Formula, Symmetry, Case, Theory, Remark, Result
Ba5Hf4O13, I4/mmm, -, hybrid DFT (HSE06), -, calculated smallest direct gap 5.328 eV
AlSF, Amm2, -, HSE06+D3, -, calculated smallest direct gap 4.363 eV
ruthenium diselenide (RuSe2), P6_3/mmc, -, DFT (r2SCAN), -, density of states within about 0.2 eV of the Fermi level 0.845 states/eV per atom
CoPt5, C2/m, -, DFT-PBEsol, -, volume 14.4 Å³ per atom
Sb2Sc2Se3Te3, R3m, (0001) in-plane biaxial strain of -0.5%, rev-vdW-DF2, -, "energy relative to the unstrained cell 0.443 meV/atom; mean in-plane stress, positive in tension -0.457 GPa"
Sc5AlGaN7, R3m, (0001) in-plane biaxial strain of -0.5%, DFT (r2SCAN), -, "energy relative to the unstrained cell 1.018 meV/atom; mean in-plane stress, positive in tension -2.686 GPa"
TaPtSe4, P-3m1, -, HSE06+D3(BJ), -, density of states within about 0.2 eV of the Fermi level 0.266 states/eV per atom
RbTe, P-62m, at 0.5 GPa, DFT (r2SCAN), -, mean electron effective mass 0.28 electron masses
Fe2Co4Pd, R3m, -, MACE-MPA-0 (machine-learned potential), -, lowest optical phonon at the zone centre (negative if imaginary) 52.13 cm⁻¹
Yb6O6SeS2, P-31m, -, HSE06+BSE, -, refractive index at 589 nm with excitons 2.276
BaGeAs2O8, C2/m, (001) in-plane biaxial strain of -0.8%, DFT (r2SCAN), -, lattice constant a 8.041 Å; lattice constant b 5.295 Å; lattice constant c 7.848 Å; density 4.868 g/cm³; mean distance to the nearest neighbour 1.792 Å; shortest distance from As to its first shell of neighbours 1.670 Å
Mn2Au5Si, Pbam, -, PET-OMat-S (machine-learned potential), -, formation energy -0.02 eV per atom
Ba2PtNi3, R-3m, uniaxial strain ∥ [0001]: -1%, BEEF-vdW, -, density of states within about 0.2 eV of the Fermi level 0.443 states/eV per atom
CdSnSeTe, -, "two-dimensional structure, ε_biax = +2% in plane", DFT (LDA), doubtful, ionization potential 5.05 eV
RaAgSCl, P4/nmm, -, DFT (r2SCAN), -, bulk modulus 41 GPa
Zn2Pd6B, Fm-3m, -, hybrid DFT (HSE06), doubtful: it includes the strain energy of another functional's geometry, formation energy -0.56 eV per atom